According to MACE-MPA-0 (machine-learned potential), AuCuK$_2$Te$_2$ (P-6m2, no. 187) has a lowest ω$_{opt}$(Γ) (< 0 if imaginary) of 26.74 cm⁻¹.
According to hybrid DFT (HSE06), AgCu$_4$Pt$_4$Ti (Pmmm, no. 47) has a ΔH$_f$ of -0.41 eV per atom.
According to DFT (r2SCAN), Hf$_2$MoSi$_6$ (C222, no. 21) has a density of states within about 0.2 eV of the Fermi energy of 0.225 states/eV per atom.
According to DFT (r2SCAN), CdRh2In (Fm-3m) has a volume of 16.3 A^3/atom.
At the mBEEF level, Ga$_2$O$_5$Zn$_2$ (R3m, no. 160) shows a calculated E$_{gap}$ of 1.84 eV.
At the DFT (LDA) level, Co$_3$Cu$_2$La (P6/mmm, no. 191) shows a density of states within about 0.4 eV of the Fermi energy of 1.048 states/eV per atom, a spin polarization near the Fermi level of -55.36 % and a largest local magnetic moment (spin contribution) of 1.294 μB.
According to DFT (r2SCAN), IrTi$_5$ (Cmmm, no. 65) has a lowest ω$_{opt}$(Γ) (< 0 if imaginary) of 98.31 cm⁻¹.
According to RPA@r²SCAN, dinickel silicide (Ni$_2$Si) (Fm-3m, no. 225) has a ΔH$_f$ of -0.27 eV per atom. Experimentally, Ni2Si (Pnma) has a formation enthalpy of -0.4861 eV/atom (298 K).
At the r²SCAN+D4 level, InGa2Sb3 (C2/m) shows a calculated E$_{gap}$ of 0.17 eV.
According to PET-OMAD-S (machine-learned potential), Al$_4$In$_3$P$_7$ (R3m, no. 160) (ε_[1-100] = +1.2%, uniaxial) has an E$_{strained}$ − E$_{unstrained}$ of 1.016 meV per atom and an applied uniaxial stress (σ > 0 for tension) of 1.189 GPa.
According to DFT (r2SCAN), Rb2TeBr4I2 (C2/m) (on the lattice of K2TeBr4I2) has an avg. NN distance r$_{NN}$ of 2.964 Å and a ⟨d⟩ from the Rb site to its 5 NNs of 3.623 Å.
At the GAM level, Ba$_2$GeMg$_4$Si$_3$Sr$_2$ (I4mm, no. 107) shows a density of states within about 0.4 eV of the Fermi energy of 0.174 states/eV per atom.
According to DFT (PBEsol), Al$_2$GaInP$_4$ (P-42m, no. 111) (ε_[001] = +1.6%, uniaxial) has a volume of 21.6 A^3/atom.
At the hybrid DFT (HSE06) level, RuTa$_2$Ti$_2$ (I4/mmm, no. 139) shows a density of states within about 0.2 eV of the Fermi energy of 0.895 states/eV per atom.
According to DFT (r2SCAN), Pb2GeSeTe2 (Imm2) has a CBM effective mass of 0.15 m₀.
At the AM05 level, CdHgMg$_2$Se$_4$ (I-4, no. 82) shows a volume of 27.6 A^3/atom.